Computed values

Task: estimate the r²SCAN+U+rVV10 result for Ni(NH₂SO₃)₂·4H₂O (space group #2).
Answer: mean atoms-in-molecules (AIM) charge on N -1.33 e, mean atoms-in-molecules (AIM) charge on H 0.59 e, mean atoms-in-molecules (AIM) charge on Ni 1.37 e, mean atoms-in-molecules (AIM) charge on S 3.85 e and mean atoms-in-molecules (AIM) charge on O -1.35 e

Q: What does r²SCAN+rVV10 give for C₁₈N₂S₂Br₂F₁₀ (space group #14)?
A: The mean atoms-in-molecules (AIM) charge on C is 0.46 e, the mean atoms-in-molecules (AIM) charge on N is -1.21 e, the mean atoms-in-molecules (AIM) charge on S is 0.40 e, the mean atoms-in-molecules (AIM) charge on Br is 0.04 e and the mean atoms-in-molecules (AIM) charge on F is -0.67 e.

Task: estimate the r2SCAN meta-GGA result for TiZr₄SiSb₂ (space group #140).
Answer: mean atoms-in-molecules (AIM) charge on Zr 1.07 e, mean atoms-in-molecules (AIM) charge on Ti 0.88 e, mean atoms-in-molecules (AIM) charge on Si -1.67 e and mean atoms-in-molecules (AIM) charge on Sb -1.75 e

Task: estimate the r2SCAN meta-GGA result for the Mg-Au-Zn compound Mg₅Au₄Zn₂ (space group #12).
Answer: mean atoms-in-molecules (AIM) charge on Mg 1.56 e, mean atoms-in-molecules (AIM) charge on Au -1.87 e and mean atoms-in-molecules (AIM) charge on Zn -0.16 e

Q: What does r2SCAN meta-GGA give for the yttrium zinc telluride Y₅Zn₂Te (space group #140)?
A: The mean atoms-in-molecules (AIM) charge on Y is 1.25 e, the mean atoms-in-molecules (AIM) charge on Zn is -2.09 e and the mean atoms-in-molecules (AIM) charge on Te is -1.81 e.

Q: What does r2SCAN meta-GGA give for NbVSi4 (space group P2)?
A: The mean atoms-in-molecules (AIM) charge on Nb is 0.86 e, the mean atoms-in-molecules (AIM) charge on V is 0.92 e and the mean atoms-in-molecules (AIM) charge on Si is -0.45 e.

Task: estimate the r2SCAN meta-GGA result for the Mg-Ru-Al compound MgRu₂Al₃ (space group #123).
Answer: mean atoms-in-molecules (AIM) charge on Mg 1.52 e, mean atoms-in-molecules (AIM) charge on Ru -2.72 e and mean atoms-in-molecules (AIM) charge on Al 1.30 e

Task: estimate the r²SCAN+rVV10 result for Ba2Sr3LaTe6 (space group C2/m).
Answer: mean atoms-in-molecules (AIM) charge on Ba 1.35 e, mean atoms-in-molecules (AIM) charge on Sr 1.46 e, mean atoms-in-molecules (AIM) charge on La 1.66 e and mean atoms-in-molecules (AIM) charge on Te -1.46 e

Task: estimate the r2SCAN meta-GGA result for the V-Mn-Ga compound VMn₄Ga₃ (space group #123).
Answer: mean atoms-in-molecules (AIM) charge on V 0.61 e, mean atoms-in-molecules (AIM) charge on Mn 0.15 e and mean atoms-in-molecules (AIM) charge on Ga -0.40 e

Q: What does r2SCAN meta-GGA give for the Sr-Cu-Zn compound SrCu₃Zn₂ (space group #63)?
A: The mean atoms-in-molecules (AIM) charge on Sr is 1.37 e, the mean atoms-in-molecules (AIM) charge on Cu is -0.41 e and the mean atoms-in-molecules (AIM) charge on Zn is -0.07 e.

Task: estimate the r2SCAN meta-GGA result for the Cr-Ir-Al compound CrIrAl₂ (space group #225).
Answer: mean atoms-in-molecules (AIM) charge on Cr 0.29 e, mean atoms-in-molecules (AIM) charge on Ir -4.20 e and mean atoms-in-molecules (AIM) charge on Al 1.95 e

Q: What does r²SCAN+rVV10 give for the yttrium rhodium arsenide Y₆RhAs₂ (space group #189)?
A: The mean atoms-in-molecules (AIM) charge on Y is 1.26 e, the mean atoms-in-molecules (AIM) charge on Rh is -3.25 e and the mean atoms-in-molecules (AIM) charge on As is -2.16 e.

Q: What does r2SCAN meta-GGA give for the indium zirconium telluride InZrTe (space group #129)?
A: The mean atoms-in-molecules (AIM) charge on In is -0.44 e, the mean atoms-in-molecules (AIM) charge on Zr is 1.46 e and the mean atoms-in-molecules (AIM) charge on Te is -1.01 e.

Task: estimate the r2SCAN meta-GGA result for NaAlP2S6 (space group Fdd2).
Answer: mean atoms-in-molecules (AIM) charge on Na 0.87 e, mean atoms-in-molecules (AIM) charge on Al 2.36 e, mean atoms-in-molecules (AIM) charge on P 1.31 e and mean atoms-in-molecules (AIM) charge on S -0.97 e

Task: estimate the r2SCAN meta-GGA result for the W-Mn-Co compound WMnCo₂ (space group #123).
Answer: mean atoms-in-molecules (AIM) charge on W 0.30 e, mean atoms-in-molecules (AIM) charge on Mn 0.57 e and mean atoms-in-molecules (AIM) charge on Co -0.44 e

Q: What does r2SCAN meta-GGA give for the manganese gallium germanide Mn₂GaGe (space group #107)?
A: The mean atoms-in-molecules (AIM) charge on Mn is 0.26 e, the mean atoms-in-molecules (AIM) charge on Ga is -0.11 e and the mean atoms-in-molecules (AIM) charge on Ge is -0.40 e.